Calculated properties

## uncovered (0001) face of cobalt, surface Co atom (bonded to 2 H and 9 Co; 0.1 Å above the adsorbate-free surface's top heavy atom) beside reacted H2Se (split into Se (on Co) and 2 × H (on Co)), coverage 1.19 per nm²
r2SCAN+rVV10 results
remark: other products may be lower
shortest Co-H bond distance: 1.75 Å
largest bond length d(Co–H): 1.76 Å
shortest Co–Co bond: 2.45 Å
largest bond length d(Co–Co): 2.48 Å